Simulation summary

- barium magnesium oxide Ba3MgO4 [R-3c]: r2SCAN ΔHf -2.68 eV/atom